Simulation summary

* potassium iodide (KI) (No. 194), at 2 GPa: MACE-MPA-0 (machine-learned potential) lowest zone-center optical phonon frequency (negative if imaginary) 54.72 1/cm
* WNb₃ (No. 123), +0.8% biaxial strain in the (100) plane: GGA-PBEsol lowest zone-center optical phonon frequency (negative if imaginary) 147.5 1/cm
* WVN₂ (No. 25): GGA-PBEsol lowest zone-center optical phonon frequency (negative if imaginary) 217.3 1/cm
* PbSrTi₂O₆ (No. 99), on the lattice of BaSrTi2O6: GGA-PBE lowest zone-center optical phonon frequency (negative if imaginary) -107.7 1/cm, one-third of the trace of the high-frequency dielectric tensor 6.490, direction-averaged n(0) 2.548, Δn (ne − no) -0.179 [experiment: Pb0.5Sr0.5TiO3 (alloy): refractive index = 2.27 (film, at 532 nm)]
* ordered CdS₀.₅Se₀.₅ (No. 115), +3% biaxial strain in the (001) plane: PET-OMat-S (machine-learned potential) lowest zone-center optical phonon frequency (negative if imaginary) 51.00 1/cm
* α-elemental gallium, +2.4% biaxial strain in the (100) plane: GGA-PBE lowest zone-center optical phonon frequency (negative if imaginary) 79.14 1/cm
* SnSi₂Ge₃ (No. 156): PET-OMat-S (machine-learned potential) lowest zone-center optical phonon frequency (negative if imaginary) 47.94 1/cm
* wurtzite mercury(II) sulfide (No. 186): PBE+D3(BJ) lowest zone-center optical phonon frequency (negative if imaginary) 21.63 1/cm
* CdZnS2 (R3m): r²SCAN lowest zone-center optical phonon frequency (negative if imaginary) 34.15 1/cm
* Pd5ZnSe (P4/mmm): MACE-MPA-0 (machine-learned potential) lowest zone-center optical phonon frequency (negative if imaginary) 76.50 1/cm
* ordered In₀.₅Ga₀.₅P₀.₅As₀.₅ (No. 25), +1.5% biaxial strain in the (001) plane: GGA-PBE lowest zone-center optical phonon frequency (negative if imaginary) 65.86 1/cm
* ordered LiTa₀.₅Nb₀.₅O₃ (No. 38), at 5 GPa: GGA-PBEsol lowest zone-center optical phonon frequency (negative if imaginary) -46.19 1/cm, one-third of the trace of the high-frequency dielectric tensor 3.475, direction-averaged n(0) 1.864